compound & space group & case & theory & remark & result \\
\hline
La$_2$Pd$_4$Al$_3$Si & P$\bar{4}$m2 & - & GGA-PBEsol & doubtful & near-Fermi-level density of states (DOS, window half-width ≈ 0.2 eV) 0.652 states/eV per atom \\
Au6InSb & Pmm2 & +3% uniaxial strain along [100] & DFT-LDA & doubtful: the k-mesh, or the interpolation on it, may be too coarse & near-Fermi-level density of states (DOS, window half-width ≈ 0.2 eV) 0.314 states/eV per atom \\
NbRhCo4 & F-43m & spins tetrahedral & DFT-LDA & - & near-Fermi-level density of states (DOS, window half-width ≈ 0.2 eV) 2.221 states/eV per atom; maximum site-projected spin moment 0.004 μB; E − E(parallel-spin start) 69.11 meV per Co atom \\
TiNb$_4$ & I4/m & P = 6 GPa & OFR2 & - & near-Fermi-level density of states (DOS, window half-width ≈ 0.2 eV) 1.532 states/eV per atom \\